DFT results

Crystal  Space group  System  Method  Result  expt.
4H-metallic silver  -  -3% strain applied along the [0001] axis  revTPSS  electronic DOS in a window of about ±0.2 eV centered on the Fermi energy 0.270 states/eV per atom; mean Fermi velocity ⟨v_F⟩ 13.54 10⁵ m/s  -
Ag-Cu compound Ag₉Cu  C2/m, monoclinic  +2% strain applied along the [001] axis  DFT-PBEsol  electronic DOS in a window of about ±0.2 eV centered on the Fermi energy 0.243 states/eV per atom; E(ε) − E(0) 1.499 meV per atom; σ (uniaxial, tension positive) 1.408 GPa  -
Pd₂Si₃ (palladium silicide)  P6₃/mmc, hexagonal  at the lattice parameters of Pd₂Ge₃  DFT (r2SCAN)  electronic DOS in a window of about ±0.2 eV centered on the Fermi energy 0.301 states/eV per atom  -
Mg-Zr-Pd-Hg compound MgZrPdHg  F-43m, cubic  -  DFT-PBEsol  electronic DOS in a window of about ±0.2 eV centered on the Fermi energy 0.528 states/eV per atom; mean Fermi velocity ⟨v_F⟩ 5.060 10⁵ m/s; G_H 33.27 GPa; E_Hill 91.15 GPa; stiffness matrix element C11 139.9 GPa; stiffness matrix element C12 105.0 GPa  -
cubic perovskite SrFeO3  Pm-3m  +1% biaxial strain in the (111) plane  DFT-PBEsol  electronic DOS in a window of about ±0.2 eV centered on the Fermi energy 0.227 states/eV per atom; spin polarization near the Fermi level -29.45 %; largest atomic spin magnetic moment 2.793 μ_B; E(ε) − E(0) 2.203 meV per atom; average in-plane normal stress (+ tensile, − compressive) 3.533 GPa  unstrained SrFeO3 (cubic perovskite, Pm-3m): ordered moment = 2.7 μB (for Fe, spiral order, near-stoichiometric oxygen)
Sr₂MgPd₄Sb₃ (strontium magnesium palladium antimonide)  P-4m2, tetragonal  ε_biax = +3.6% in the (100) plane  v2-sregTM  electronic DOS in a window of about ±0.2 eV centered on the Fermi energy 0.460 states/eV per atom  -
MgHg₂Te₃ (magnesium mercury telluride)  P-3m1, trigonal  at the lattice parameters of CdHg₂Te₃  hybrid DFT (HSE06)  electronic DOS in a window of about ±0.2 eV centered on the Fermi energy 0.442 states/eV per atom  -
AgAu2CuIn2  P3m1  -  DFT (LDA)  electronic DOS in a window of about ±0.2 eV centered on the Fermi energy 0.263 states/eV per atom  -